a shorted capacitor of wurtzite Al0.67Sc0.33N (0001) between Mo(110) electrodes, 8 cation planes thick, ordered alloy with zigzag chains of the rarer cation, bcc Mo strained to fit the film, single domain, with In in place of all the outermost cations at its top interface, polarized toward the top interface, at the interface that the polarization points toward by r²SCAN+rVV10 (remark: not checked against measurements; an interface reacted; the film reconstructed here) => areal density of N(film)–Mo(electrode) contacts 10.9 per nm², minimum distance between N in the film and Mo in the electrode 2.01 Å, average N–Mo contact length (N in the film, Mo in the electrode) 2.06 Å, areal density of In(film)–Mo(electrode) contacts 19.3 per nm², minimum distance between In in the film and Mo in the electrode 2.80 Å, average In–Mo contact length (In in the film, Mo in the electrode) 3.09 Å